Relaxed structures from a DFT study of MgZnO2 (Pmc21) with Ce on 12.5% of the Zn sites (2.6×10²¹ cm⁻³); ordered alloy, periodic array of neutral dopants, at the undoped r2SCAN lattice

They can include metastable forms, forms that only their symmetry keeps from distorting, and reference structures, such as a clean host or a free molecule. Many lattices were held, and may come from another functional.

A doped cell (1 Ce, 8 Mg, 16 O and 7 Zn atoms, net moment 1.1 μB), relaxed in r2SCAN on the undoped crystal's lattice:
32
Lattice="0 -5.614 5.1527 0 5.614 5.1527 -6.5291 0 -5.1527" pbc="T T T"
O -4.897 -1.834 -2.058
Zn -4.897 -1.849 -0.075
Mg -3.197 0.888 0.138
Zn -4.897 3.844 0.135
O -4.897 -3.781 0.412
O -4.897 1.858 0.418
O -1.584 1.853 0.606
O -6.513 -0.984 0.656
O -3.281 -0.984 0.656
Zn -4.897 1.906 2.486
Zn -1.651 -3.737 2.575
Mg -0.079 -1.038 2.6
Mg -3.239 -0.894 2.598
Zn -1.614 1.877 2.575
Mg -3.186 4.576 2.6
Ce -4.897 -3.744 2.689
O -6.519 0.976 3.078
O -3.274 0.976 3.078
O -1.697 -1.894 3.21
O -1.567 3.72 3.21
O -3.077 -4.859 3.339
O -4.897 -1.603 3.299
O -0.187 0.755 3.339
Mg -0.024 -4.664 5.033
Mg -3.241 0.95 5.033
Zn -1.638 -1.883 5.189
Zn -1.627 3.731 5.189
Mg -0.067 0.888 5.291
O -3.229 -0.859 5.801
O -1.68 1.853 5.759
O -0.035 4.755 5.801
Mg -0.025 -0.894 7.751
